Ni5 O6 [C2/m, #12] | DFT (r2SCAN) | ΔHf: -1.10 eV atom⁻¹
As3 Ca1 Sr1 Zn2 [C2/m, #12], Se interstitial (Se_i) | the study of a defect (r2SCAN, against HSE06's band edges) | defect formation energy E_f (EF at midgap, most favorable chemical potentials): 3.05 eV | ΔEf of the interstitial (EF at mid-gap, μ of the pure element): 0.85 eV
Sc2Co3Si [P63/mmc] | DFT (r2SCAN) | ΔHf: -0.52 eV atom⁻¹
In3 N2 Y9 [P-3m1, #164] | r2SCAN+rVV10 | mean atomic volume: 24.1 Å³ per atom
SrGeO3 [P21/c], (001) surface | band alignment in G0W0 (on r2SCAN's bands) (remark: about 0.4 eV more on a face of like energy) | ionisation energy of the most stable surface (G₀W₀): 8.46 eV | one-shot GW electron affinity at the most stable facet: 2.21 eV
Ca1 F4 Mg1 [C2/c, #15], (021) slab | DFT (r2SCAN) | ionization energy: 8.45 eV
Ir1 Ni1 O4 [P2/c, #13], (110) slab, slab: large | RPBE | adsorption energy of atomic hydrogen at the GGA-RPBE level: -1.33 eV | adsorption energy of atomic sulfur at the GGA-RPBE level: -0.772 eV | ΔE_H* − ΔE_S* (RPBE): -0.56 eV
As1 Na1 Zn1 [P4/nmm, #129] | DFT (r2SCAN) | bulk modulus: 44 GPa
KYSiS4 [P21] | the study of doping limits (r2SCAN, against HSE06's band edges) | n-type Fermi-level limit below EC: 0.88 eV | p-type doping limit relative to the valence band maximum: 0.11 eV
Bi1 S6 Sc3 [P21/m, #11] | hybrid DFT (HSE06) | mean atomic volume: 20.9 Å³ per atom
Cd1 Cl2 Cs1 N1 O3 [P63/mmc, #194], (11-20) slab | r2SCAN+rVV10 | electron affinity at the semilocal level: 3.32 eV | semilocal IP: 7.40 eV
Be1 Hg3 S4 [I-42m, #121], Hg-site Na (NaHg) | the study of a defect (r2SCAN+rVV10, against HSE06's band edges) | defect formation energy E_f (EF at midgap, most favorable chemical potentials): 0.38 eV
Hf5 Ni1 Sn3 [P63/mcm, #193], (21-30) slab, no spin | DFT (r2SCAN) | surface energy γ: 1.58 J/m2
ZrSnO4 [Cmmm], interstitial Cl | the study of a defect (r2SCAN, against HSE06's band edges) | defect formation energy E_f (EF at midgap, most favorable chemical potentials): 5.36 eV | ΔEf of the interstitial (EF at mid-gap, μ of the pure element): 4.16 eV
CaCdSiSe4 [Ama2] | G0W0 from r2SCAN | quasi-particle gap from single-shot GW: 3.35 eV
Ge32 Pt1 Si31 [P-43m, #215], (310) slab | DFT (r2SCAN) | surface energy γ: 1.39 J/m2